* rhombohedral PdPtZn2O4 in R-3m, 1 + 1 superlattice: r²SCAN E_f -0.9 eV atom⁻¹
* rock-salt PbTe in Fm-3m: HSE theoretical band gap 1.2 eV; vs measured: band gap = 0.3 eV (approximate)